Simulation summary

crystal & symmetry & case & theory & calculated E$_{gap}$ [eV] & experimental value \\
\hline
Cr$_{3}$C$_{2}$ & Cmcm, #63 & - & hybrid DFT (HSE06) & 0.0 & Cr3C2 (Pnma): band gap 0 eV (metallic, no gap) \\
CaYRh4Sn2 & P-6m2 & - & HSE12 & 0.0 & - \\
HfO2 & P42/nmc & (101) surface, 5.8 Å film & HISS+SOC & 6.7 & bulk HfO2 (phase not stated): band gap 5.6 eV \\
MoV$_{3}$ & Fm$\bar{3}$m, #225 & (110) surface, 6.4 Å slab & HISS & 0.0 & - \\
TlK$_{2}$Br$_{3}$ & Immm, #71 & (010) surface, 6.5 Å slab & hybrid DFT (HSE06) & 4.9 & - \\
In$_{2}$AlPBi$_{2}$ & I$\bar{4}$m2, #119 & - & DFT (PBEsol) & 0.0 & - \\
SrMgCdSbBi & Cm, #8 & - & hybrid DFT (HSE06) & 0.8 & - \\
Ag$_{3}$Ti$_{3}$S$_{8}$ & R$\bar{3}$m, #166 & - & DFT (LDA) & 0.0 & - \\